Crystal  Case  Functional  Remark  Result
glassy InGaZnO₄  O atom (bonded to 1 In and 2 Ga; 2.85 Å from the defect) at an O vacancy (charge 0; the missing O was bonded to 1 In, 2 Ga and 1 Zn; nearest metals In at 1.6 Å, Zn at 2.0 Å, Ga at 2.3 Å, Ga at 2.5 Å and Ga at 2.8 Å)  LAK on r2SCAN geometries  such values missed their lab check; a learned potential made the glass  NQCC C_Q for ¹⁷O 5.26 MHz
(1̄11) facet of monoclinic HfO₂ hydroxylated to 2.3 terminal and 2.3 bridging OH sites per nm²  band of the bend of OH bonded to two Hf (the 3rd highest in wavenumber of 5 such; one mode per cell) at the reacting site after the step O-H* + HfI4 → O-HfI3* + HI, in-plane cell area of 1.3 nm²  GGA-PBEsol  not checked against measurements; the product may have lower forms  out-of-plane IR intensity per cell 4.3 km/mol
bare (110)-oriented molybdenum surface  ordered monolayer of the carboxylic acid C13H23F3O2 (R-COOH → RCOO* + ½ H2, R = 12,12,12-trifluorododecyl), grafting density 4.77 molecules/nm², 1 per simulation cell  rev-vdW-DF2  this kind of calculation missed its lab check; such changes were mostly too negative; a carboxylate has bent over, and binds through its carbon too  WF shift vs. uncoated substrate 0.53 eV
splitting of Al(CH₃)₂Br* into Al(CH₃)Br* and CH₃* on Al-terminated γ-TiAl(110)  -  harmonic transition-state theory on optB88-vdW//rev-vdW-DF2  the same calculation in rev-vdW-DF2 missed its lab check on barriers; the saddle has no imaginary mode on a rigid slab  log10(kf/s⁻¹) at 200 °C 12.4; log10(kf/s⁻¹) at 300 °C 12.4; log10(kf/s⁻¹) at 400 °C 12.4; log10(k_rev/s⁻¹) at 300 °C, per site at unit coverages 11.0; log₁₀ of the surface reaction probability per collision from the gas phase at 300 °C 0.0
dissociation of adsorbed CH₃CH into adsorbed CH₃C and H on Rh(111)  -  r2SCAN+rVV10//rev-vdW-DF2  the same calculation in rev-vdW-DF2 missed its lab check; the slab's lower magnetic state isn't used  forward activation barrier from the adsorbed reactant 0.01 eV
gaseous RuH2F⁻  triplet, anion of: fluorodihydridoruthenium  ωB97X-D3(BJ)  -  Ru–H distance (center to ligand) 1.605 Å; r(Ru-F) 2.024 Å; smallest angle subtended at ruthenium by its fluorine and hydrogen neighbours 144 deg; largest fluorine–ruthenium–hydrogen bond angle 145 deg; H–Ru–H angle 71 deg
Pca2_1 ZrO₂ (001) slab in vacuum (12 cation layers)  polarized along c, with OH⁻ and H⁺ bound to the positive and negative surfaces respectively, each at a coverage of 1 per 27 Å²  LDA on r2SCAN+rVV10 geometries  not checked against measurements; rough, as the bare film leaves this phase  reaction energy relative to the bare film per pair of charges added to the surfaces, with uptake of H₂O (negative if favorable) -1.264 eV
amorphous In-Zn oxide (In:Zn = 2:1)  O atom (bonded to 2 In and 2 Zn; 3.67 Å from the defect) at interstitial H (charge -1; as a hydroxyl; nearest metals Zn at 2.6 Å, In at 2.7 Å, In at 2.8 Å, Zn at 2.9 Å and In at 3.1 Å)  LAK on r2SCAN geometries  such values missed their lab check; a learned potential made the glass; it may ionize in a larger cell; metals trap two of the electrons, and in HSE06 such forms are almost never as stable as charge +1  NQCC C_Q for ¹⁷O -2.76 MHz